Compound, Space group, Theory, Energy of mixing from Pb3SnS4 and Pb3SnSe4 in the C2/m structure [meV/atom]
SnPb3Se2S2, #12, r2SCAN+rVV10, 6.769